Formula	Space group	Case	Method	Remark	Result
nickel monoaluminide	Pm-3m	under [110] uniaxial tensile stress	DFT (r2SCAN)	past the first instability in r2SCAN	[001] lateral strain at a longitudinal tensile strain of 10% -4.9 %; [001] lateral strain at a longitudinal tensile strain of 12.5% -5.6 %; [001] lateral strain at a longitudinal tensile strain of 15% -6.3 %; [001] lateral strain at a longitudinal tensile strain of 17.5% -6.8 %; [001] lateral strain at a longitudinal tensile strain of 20% -7.1 %; [001] lateral strain at a longitudinal tensile strain of 22.5% -7.5 %
single Li atom inserted into an amorphous SiCN:H network with 21 at.% H	-	q = 0, average of the lowest-energy sites of the cells	HSE06 on r²SCAN geometries	not checked against measurements; the glass is a bond-switching model; the guest binds to a flaw of the glass in some cells; the glass settled further in some cells; charge or spin leaves the guest in some cells	solution energy relative to a free lithium atom -2.64 eV
Si occupying one C site near the interface between (11-20)-oriented 4H-SiC and its SiO2 overlayer	-	in 4H-SiC, 3.7 Å from interface 2, site coordinated by 4 Si	TASK	one site in one model; a metastable level in HSE06; includes a wider rearrangement of the stack; not converged with the cell's size; the same calculation in HSE06 missed its lab check	ε(+1/0) − E_VBM, 4H-SiC 0.91 eV
gas-phase ion-pair formation e⁻ + AlMe(nBu) → AlMe⁺ + nBu⁻ + e⁻	-	-	B2GP-PLYP-D3(BJ)//ωB97X-D3(BJ)	not checked against measurements	0 K thermochemical limit for the reaction 9.45 eV
cadmium telluride	F-43m	under [100] uniaxial tensile stress	RPBE	the same calculation in r2SCAN missed its lab check; in r2SCAN an instability sets in before the peak	ideal strength in tension (first peak of the true stress vs. strain curve) 10.2 GPa
clean Ru(0001)	-	reaction Ru(dmbd)(CO)3 → C9H9O3Ru* + H* (by C-H scission; Ru(dmbd)(CO)3 = tricarbonyl(2,3-dimethylbutadiene)ruthenium) at a full inhibitor layer of butanal (bound by butanal → C4H7O* + ½ H2; 3.8 per nm²), less one molecule per cell,, 1.57 nm² supercell	r²SCAN+rVV10	-	transition-state Bader charge of the reacting Ru atom -0.03 e; transition-state Bader charge of the reacting C atom -0.14 e; transition-state Bader charge of the reacting H atom -0.04 e
elementary step HCO* → CH* + O* on O-covered Mo(110) with 10.7 preadsorbed O atoms per nm²	-	surface cell area 1.12 nm²	RPBE//rev-vdW-DF2	not checked against measurements; the layer has a lower arrangement that the search missed	reaction energy E_rxn, non-interacting separate adsorbates -1.29 eV
PH2 + O⁺ + 2e⁻ channel in the electron ionization of gas-phase P(O)H2	-	-	PBE0-D3(BJ)//ωB97X-D3(BJ)	not checked against measurements	0 K thermochemical limit for the reaction 18.42 eV